DFT results

At the r²SCAN ΔSCF on r²SCAN+rVV10 geometries level, a surface Hf atom (bonded to 6 O, and to O of the adsorbate; 1.8 Å below the adsorbate-free surface's top heavy atom; one of 2 alike) beside the adsorbed product of the step OH* + CF3COOH → O2CCF3* + H2O on hydroxylated monoclinic HfO2(-111) surface (2.3 terminal OH/nm², 2.3 bridging OH/nm²) (adsorbed at an areal density of 0.76/nm²) (remark: its lab check passed, but had no case like this; its calibration, in a metal, may not carry over; the product may have lower forms; less sure for a transition metal in a compound) shows a Hf 4f7/2 core ionization energy (relative to the vacuum level of the surface with no adsorbate, calibrated using one experimental peak) of 21.45 eV.